Calculated properties

With r²SCAN, we obtain for BaPtGaSn2 (Imm2) a theoretical E_g of 0.0 eV.
Calculations on TaAg₂Ga₃ (P4mm, tetragonal) with r²SCAN (remark: doubtful) yield a mean density of states in a window of roughly ±0.2 eV centred on E_F of 0.401 states/eV per atom.
With PBEsol, we obtain for Mg₃ZnO₄ (P4̄3m, cubic) a min. optical phonon freq. at Γ (imag. as negative) of 178.7 cm⁻¹, an average lattice thermal conductivity at 300 K of 37.08 W/(m K) and a directionally averaged lattice thermal conductivity at 300 K without isotope scattering of 40.10 W/(m K).
Calculations on Hg₄BeSeTe₄ (R3m, rhombohedral) with N12 yield a heat of formation of -0.1 eV atom⁻¹.
Calculations on SnPt₂S₂Te₃Se (Cm, monoclinic) with rMS-RPBEl (remark: doubtful: it includes the strain energy of another functional's geometry) yield a heat of formation of -0.3 eV atom⁻¹.
Calculations on LuKO2 (R-3m) with N12 yield a theoretical E_g of 1.1 eV.
With HSE06, we obtain for wolframite-type gallium tantalate a theoretical minimum vertical band gap of 5.378 eV.
With G0W0+BSE, we obtain for MgIn₂ZnF₆ (Fm3̄m, cubic) a refractive index at 589 nm including excitonic effects of 1.972.
Calculations on LiInRuH₆ (P312, trigonal) with PBEsol yield a V/N of 10 Å3/atom.
With HSE06, we obtain for TiOs₂Ge (Fm3̄m, cubic) (remark: doubtful) a theoretical E_g of 0.7 eV.
Calculations on InSbS₃ (Cmc2₁, orthorhombic) (+2.4% uniaxial strain along [010]) with rVV10 (remark: without LO-TO splitting) yield a top zone-centre optical mode of 294 cm⁻¹.
Calculations on Mo3Al (Cmcm) with r²SCAN yield a room-temperature resistivity of 45 μΩ cm. Experimentally, Mo3Al (Pm-3n) has a resistivity of 45.9 μΩ cm (293 K).
Calculations on SrCu2Sn2 (C2/m) (+1% uniaxial strain along [001]) with PET-MAD-S 1.6 (machine-learned potential) yield an elastic strain energy of 0.668 meV/atom and a σ (uniaxial, tension positive) of 0.947 GPa.
With r²SCAN, we obtain for Cs₂CaGeCl₆ (Fm3̄m, cubic) (remark: without LO-TO splitting) a top zone-centre optical mode of 270 cm⁻¹.
Calculations on Hg₃ZnSe₂Te₂ (R3m, rhombohedral) with Stillinger-Weber (force field) yield a min. optical phonon freq. at Γ (imag. as negative) of 29.08 cm⁻¹.
Calculations on Ca₂HgZn₃O₆ (P3m1, trigonal) with PBEsol (remark: without LO-TO splitting) yield a top zone-centre optical mode of 593 cm⁻¹.
Calculations on Pb₂SnS₂Te (P3̄m1, trigonal) with r2SCAN-L yield a heat of formation of -0.5 eV atom⁻¹.
With WC, we obtain for YPdP (P6₃/mmc, hexagonal) a min. optical phonon freq. at Γ (imag. as negative) of -26.59 cm⁻¹.
Calculations on CsNbCl6 (R-3m) with r2SCAN+D3(BJ) yield a V/N of 31 Å3/atom.
Calculations on SnGeSi₄ (Imm2, orthorhombic) (at 0.5 GPa) with M05-2X yield a theoretical E_g of 2.6 eV.
With DD-r2SCANH, we obtain for K₂CdSnO₄ (I4̄, tetragonal) a theoretical E_g of 4.6 eV.
With PBEsol, we obtain for antiperovskite Mn4N (Pm-3m) (at 12 GPa) a magnetic moment per atom of 0.3 μ_B/atom. As measured, Mn4N (ε, Pm-3m) at ambient pressure has a saturation moment per atom of 0.23 μB (extrapolated to 0 K).
With WC, we obtain for NiAg₄ (I4/m, tetragonal) a heat of formation of 0.2 eV atom⁻¹.
With HSE06, we obtain for TaPt₅ (C2/m, monoclinic) (+3% biaxial strain in the (001) plane, other dimensions held) a theoretical E_g of 0.0 eV.
Calculations on CuZnBi (F4̄3m, cubic) with LDA yield a K_0 of 84 GPa.
Calculations on InGa₃P₂As₂ (R3m, rhombohedral) (+3.38% shear strain between [0001] and [1-100]) with HSE06 yield a min. optical phonon freq. at Γ (imag. as negative) of 45.28 cm⁻¹.
Calculations on KHBrI (Pm, monoclinic) with GW (G0W0@HSE06) yield a theoretical E_g of 6.4 eV.
With r²SCAN, we obtain for MgTiF6 (Fm-3m) (remark: doubtful) a direction-averaged hole mass m_h (harmonic mean) of 3.093 m0.
With r²SCAN, we obtain for ScZr4TiSi4 (P4/m) a ρ_ab (phonon-limited, 300 K) of 95.92 μΩ cm, a phonon resistivity ρ_ph parallel to c at T = 300 K of 67.28 μΩ cm, a λ_ep of 0.451 and a conduction-electron mean free path at 300 K of 2.805 nm.
With HSE06, we obtain for HgPb₂Sn₂Te₅ (Imm2, orthorhombic) a V/N of 32 Å3/atom.
With HSE06, we obtain for Sr₆SiGeO₂ (Imm2, orthorhombic) (at 1.5 GPa) a theoretical E_g of 0.6 eV.
With HSE06, we obtain for CuSi (Immm, orthorhombic) a mean density of states in a window of roughly ±0.2 eV centred on E_F of 0.194 states/eV per atom and a ⟨v_F⟩ of 9.975 10⁵ m/s.